Ca2BiF (P21/c)
functional: DFT-PBEsol
direction-averaged hole mass m$_{h}$ (harmonic mean): 0.249 mₑ
arithmetic mean of the Voigt and Reuss shear moduli: 22.45 GPa
isotropic Young's modulus in the Voigt–Reuss–Hill (VRH) scheme: 57.14 GPa
Poisson's ratio (Voigt–Reuss–Hill average): 0.272
longitudinal sound speed in the polycrystalline material: 3.795 km/s

rhombohedral Rb$_{2}$CdSe$_{2}$O$_{6}$ (R$\bar{3}$m, No. 166), arsenic substitutional on oxygen ($\mathrm{As_{O}}$), 1 of 24 replaced
functional: DFT-HSE06
a-axis length: 5.873 Å
lattice parameter c: 20.33 Å
average distance from the dopant site to its nearest neighbor: 2.337 Å
relative variation of the volume per atom: 4.799 %

tetragonal intermetallic Pt$_{5}$Au (110) (P4/mmm, No. 123), 7.9-Å-thick slab
functional: DFT-r2SCAN
calculated band-gap energy: 0.0 eV

tetragonal intermetallic Sc$_{2}$Pt$_{2}$In (100) (P4/mbm, No. 127), 11.3-Å-thick slab
functional: DFT-PBEsol
work function: 3.5 eV

orthorhombic intermetallic Nb$_{3}$W$_{5}$Mo$_{8}$ (Cmmm, No. 65), zirconium substitutional on niobium ($\mathrm{Zr_{Nb}}$) (site 1 of 2), Zr doping level: 16.7%
functional: DFT-PBEsol
DOS within ~0.4 eV of E$_{F}$: 0.542 states/eV per atom

Ag3SeF2 (Immm), (010) surface, 7.7 Å film
functional: DFT-HSE06
calculated band-gap energy: 0.0 eV

Ti2WCuAl8 (Amm2), Si substituting for Al (next to 6 Al, 2 Cu, 2 Ti and 2 W), 1 in 24
functional: BEEF-vdW
remark: doubtful: it includes the strain energy of another functional's geometry
substitution energy E$_{sub}$: 0.3 eV

BaSn2Te3 (P-3m1), (10-10) surface, 15.9 Å film
functional: PET-OMat-S (machine-learned potential)
surface energy γ: 0.3 J m⁻²